formula & method & shortest Ir(adsorbate)–Ir(surface) bond length [Å] & intra-adsorbate Ir–O bond length [Å] \\
\hline
IrO on Ir(111) & rev-vdW-DF2 & 2.47 & 1.71 \\